Computed values

MgNi2Ga, (110)-cut slab, about 8 Å thick; DFT (r2SCAN); work function: 4.27 eV
Hf6MoAl (I4/mmm, no. 139), (100) surface, 6.8 Å film; DFT (r2SCAN); work function: 4.13 eV